First-principles data

1. NaBiO₃ (space group R-3c): r²SCAN unit-cell edge length a 5.718 angstrom, c lattice constant 13.97 angstrom, mass density 7.052 g/cm3, average nearest-neighbor distance 2.137 angstrom, minimum pair distance r_min around Bi sites 2.101 angstrom; vs experiment: NaBiO3 (R-3): density = 6.5 g/cm³ (given as relative density)
2. ordered Ge₀.₃₇₅Si₀.₆₂₅ (space group P3m1), under biaxial strain of -2% in the (0001) plane: GGA-PBE unit-cell edge length a 3.848 angstrom, c lattice constant 13.06 angstrom, mass density 3.553 g/cm3, average nearest-neighbor distance 2.378 angstrom, distance from germanium to the closest atom in its first coordination shell 2.382 angstrom, distance from Ge to its farthest first-shell neighbor 2.437 angstrom
3. Sr₂RuSnO₆ (space group I4/m), ε_[001] = -1.6%, uniaxial: GGA-PBEsol unit-cell edge length a 5.616 angstrom, c lattice constant 7.987 angstrom, mass density 6.474 g/cm3, average nearest-neighbor distance 2.099 angstrom, distance from tin to the closest atom in its first coordination shell 2.041 angstrom, distance from Sn to its farthest first-shell neighbor 2.055 angstrom
4. Bi₂MoO₆ (space group Cmce), under 8 GPa: GGA-PBEsol unit-cell edge length a 5.284 angstrom, b 15.71 angstrom, c lattice constant 5.362 angstrom, mass density 9.105 g/cm3, average nearest-neighbor distance 2.045 angstrom, distance from molybdenum to the closest atom in its first coordination shell 1.861 angstrom; vs experiment: Bi2MoO6 (γ, Pca21) at ambient pressure: density = 8.26 g/cm³ (observed density)